Calculated properties

Calculations on AuRuTi<sub>4</sub> [P4/mmm] with AM05 yield a density of states within about 0.2 eV of the Fermi level of 0.611 states/eV per atom.
Calculations on 3R-CS<sub>2</sub>Ta<sub>2</sub> with HISS yield a density of states within about 0.2 eV of the Fermi level of 0.219 states/eV per atom.